Computed values

r2SCAN+rVV10 run on Eu2HI2F (space group No. 115) finished: electron mass (in the ab plane) = 1.0 m_e, electron mass (along c) = 1.3 m_e
r2SCAN+U run on Tl2Mn3F8 (space group No. 12) finished: other spins edge below the valence band top = 1.63 eV, other spins edge above the conduction band bottom = 0.15 eV
r2SCAN shifted to the HSE06 gap run on Sc2Zr8O19 (space group P-4m2) finished: refractive index at long wavelengths = 2.15, electronic permittivity = 4.62, refractive index at 589 nm = 2.19, birefringence at long wavelengths = 0.064, birefringence at 589 nm = 0.069, Abbe number = 38
r²SCAN run on Rb3CuF5 (space group No. 127) finished: volume = 19.0 Å³/atom
r2SCAN+rVV10 run on PbGa2HfCl8 (space group No. 10) finished: mean Bader basin volume (Pb) = 24.9 Å³, mean Bader basin volume (Ga) = 24.5 Å³, mean Bader basin volume (Hf) = 11.5 Å³, mean Bader basin volume (Cl) = 32.4 Å³
r²SCAN run on HfZrTiNi3PdAs4 (space group No. 6) finished: volume = 16.0 Å³/atom
r²SCAN run on LaAu2(SO4)4 (space group No. 12) finished: shear modulus = 24.0 GPa, Young's modulus = 59.1 GPa, Poisson ratio = 0.23, density = 4.46 g/cm³, hydrostatic bulk modulus = 27.5 GPa, universal anisotropy index = 1.7
r2SCAN+rVV10 run on RbPuTe2 (space group No. 166) finished: other spins edge below the valence band top = 1.09 eV, other spins edge above the conduction band bottom = 1.21 eV